Task: estimate the LC-ωPBE result for Tl2SBr2Cl4 (No. 139).
Answer: mean atomic volume 28 Å3/atom

Task: estimate the DFT-HSE06 result for ordered Mg0.2Cd0.8O (No. 82).
Answer: mean atomic volume 15 Å3/atom

Task: estimate the DFT-PBEsol result for HgBe3Te4 (No. 215) (-1.5% biaxial strain in the (110) plane).
Answer: mean atomic volume 25 Å3/atom

Task: estimate the DFT-r2SCAN result for ScInN2 (C2/m) (+2.4% uniaxial strain along [001]).
Answer: mean atomic volume 12 Å3/atom

Task: estimate the DFT-r2SCAN result for Al2NbTi5C4 (No. 156).
Answer: mean atomic volume 13 Å3/atom

Q: What does DFT-r2SCAN give for K3BrI2 (No. 164)?
A: The mean atomic volume is 42 Å3/atom.

Task: estimate the DFT-r2SCAN result for MoMgBr6 (No. 148).
Answer: mean atomic volume 27 Å3/atom

Task: estimate the rMS-RPBEl result for BaSbAs (Amm2) (at 3 GPa).
Answer: mean atomic volume 31 Å3/atom